We ran r2SCAN+rVV10 on one V atom on free-standing pristine monolayer 1T-PtS2 (remark: this method missed its lab check; at its deepest site the atom has taken the place of one Pt, which it pushed off) and found that its binding strength at the deepest site, measured from the isolated atom (positive if bound) is 4.72 eV and its ΔE at the most stable site vs. bulk V is 0.19 eV. We ran r2SCAN+rVV10 on one Sc atom on free-standing monolayer 1T-HfSe2 with two Se vacancies, one in each face and as close as they can be (remark: this method missed its lab check; the empty opening is metastable) and found that its binding strength at the deepest site, measured from the isolated atom (positive if bound) is 4.18 eV, its ΔE at the most stable site vs. bulk Sc is 0.02 eV and its most favourable site energy, adatom on the perfect sheet taken as zero is -0.23 eV. We ran RPBE on rescaled r2SCAN geometries on the Al_Si–C_Ni pair with C off-center in NiSi (Pnma, no. 62) (MnP-type, supercell with 96 lattice sites, 2.17 Å apart after relaxation, sites 2.36 Å apart in the perfect lattice, 2 host neighbours in common, C next to 3 Si and 1 Ni atoms) (remark: not checked against measurements; may include binding to the vacancy beside C; the interaction reaches far, so further shells and periodic images may matter) and found that its binding energy (positive for attraction) is 0.257 eV. When the Cu_Ru–S_Ru defect pair in Ru (P63/mmc, no. 194) (supercell of 96 sites, pair distance 2.99 Å, ideal sites 2.65 Å apart, 2 shared host neighbours) is calculated with r²SCAN (remark: this method missed its lab check on indium's pairs in Cu and Ag), the binding energy (positive for attraction) is 0.393 eV. We ran r2SCAN+rVV10 on one Ta atom on free-standing pristine monolayer 1H-MoS2, at 2% biaxial tension (remark: this method missed its lab check; a lower state that displaces an atom of the sheet isn't counted) and found that its binding strength at the deepest site, measured from the isolated atom (positive if bound) is 4.67 eV and its ΔE at the most stable site vs. bulk Ta is 3.63 eV. We ran r²SCAN on the Ru_Co-O_i pair in Co (Fm-3m, no. 225) (2.03 Å pair in a 108-site cell, 4 host atoms common to both first shells, O–Co coordination number 5) (remark: not checked against measurements; r2SCAN overstates cobalt's moment) and found that its binding energy (positive for attraction) is -0.274 eV. We ran PBEsol on rescaled r2SCAN geometries on the Mn_Ir-C_i pair in Ir (Fm-3m, no. 225) (108-atom host supercell) (remark: not checked against measurements; the functionals find different magnetic states) and found that its binding energy of the lowest-energy configuration found (positive = attractive) is 0.380 eV. When a single Nb adatom on free-standing graphene with a divacancy whose reconstruction gives three five-membered and three seven-membered rings is calculated with HSE06+rVV10 on r2SCAN+rVV10 geometries (remark: the same calculation in r2SCAN+rVV10 missed its lab check), the binding strength at the deepest site, measured from the isolated atom (positive if bound) is 3.64 eV, the ETS − E_free atom for penetration through the sheet is -0.02 eV, the most favourable site energy, adatom on the perfect sheet taken as zero is -2.44 eV and the transition-state energy for passing through the sheet, relative to an adatom on the pristine sheet is 1.18 eV. We ran r²SCAN on the Ta_Mo-H_i pair in Mo (Im-3m, no. 229) (1.90 Å pair in a 108-site cell, 2 host atoms common to both first shells, H–Mo coordination number 3) (remark: not checked against measurements) and found that its binding energy (positive for attraction) is 0.047 eV. When one lead atom on free-standing monolayer 1H-TaS2 with oxygen in place of one sulfur of the upper face is calculated with r2SCAN+rVV10 on rev-vdW-DF2 geometries (remark: this method missed its lab check; noisy, as this method makes the sheet falsely magnetic), the binding strength at the deepest site, measured from the isolated atom (positive if bound) is 3.64 eV, the ETS − E_free atom for penetration through the sheet is 1.55 eV, the most favourable site energy, adatom on the perfect sheet taken as zero is -0.23 eV and the transition-state energy for passing through the sheet, relative to an adatom on the pristine sheet is 4.96 eV. When the Ti_Al-N_i pair in RuAl (Pm-3m, no. 221) (CsCl-type structure, 108-site supercell, separation 3.41 Å, 2 shared host neighbours, N with 2 Al and 4 Ru neighbours) is calculated with PBEsol on rescaled r2SCAN geometries (remark: not checked against measurements), the binding energy (positive for attraction) is -0.047 eV. We ran PBEsol on rescaled r2SCAN geometries on the Cu_Rh-N_i pair in Rh (Fm-3m, no. 225) (3.32 Å pair in a 108-site cell, 3 host atoms common to both first shells, N–Rh coordination number 6) (remark: not checked against measurements) and found that its binding energy (positive for attraction) is 0.180 eV.